Simulation summary

Q: What does r²SCAN+rVV10 give for GaAs (110) surface, bare before adsorption, with 11.8 × 10¹⁴ Br atoms/cm² adsorbed (A = 1.35 nm² per surface cell) (remark: a rebuilt layer, which a real surface needn't reach; from a provisional projection)?
A: The mean ICOHP in the starting surface of the gallium–arsenic back bonds that remain intact, surface Ga subsequently bonded to 1 added Br is -5.01 eV and the mean ICOHP of the intact Ga–As back bonds after modification, for surface Ga bonded to 1 added Br is -5.10 eV.